Simulation summary

At the HSE12s+SOC level, Tl2Zn (I4/mcm, #140) shows an average volume per atom of 25 Å³ per atom.
According to SCAN, SnSi4C (Cm) has a calculated electronic band gap of 0.0 eV.
At the PBEsol level, TiSrBaS4 (P2_1/m, #11) (remark: doubtful) shows a hole conductivity effective mass (directional harmonic mean) of 1.066 m0.
According to PET-OMAD-S (machine-learned potential), Sn5S4Se (R-3m, #166) (constrained to the Pb5S4Se lattice) (remark: without LO-TO splitting) has a highest-frequency Γ mode without LO–TO splitting of 196 cm-1.
According to MACE-MPA-0 (machine-learned potential), Sc2InAlN4 (P4mm) has a lowest Γ-point phonon frequency excluding acoustic modes (imaginary reported as negative) of -191.9 cm-1.
According to WC, RhYF6 (R-3, #148) has a calculated smallest valence-to-conduction band gap at the same k-point of 1.832 eV.
According to HSE06, Rh5Ta3 (Amm2, #38) has an average volume per atom of 15 Å³ per atom.
According to rVV10, PtVHfS6 (P3m1, #156) (remark: without LO-TO splitting) has a highest-frequency Γ mode without LO–TO splitting of 332 cm-1.
At the SG4 level, Al3Pd2Sr (P6/mmm, #191) (remark: without LO-TO splitting) shows a highest-frequency Γ mode without LO–TO splitting of 388 cm-1.
At the MACE-MPA-0 (machine-learned potential) level, Lu2ScCo3C6 (C2) shows an average volume per atom of 11 Å³ per atom.
At the LDA level, CaSrNI (P-3m1, #164) shows a calculated electronic band gap of 2.0 eV.
At the EAM (force field) level, Pt2Ta5Zr (P-4m2, #115) shows a polycrystalline shear modulus in the Voigt-Reuss-Hill approximation of 51.13 GPa, a Young's modulus (Voigt–Reuss–Hill average) of 139.7 GPa, an elastic modulus C11 of 295.8 GPa, an elastic modulus C12 of 113.9 GPa, an elastic modulus C13 of 112.6 GPa and an elastic modulus C33 of 292.7 GPa.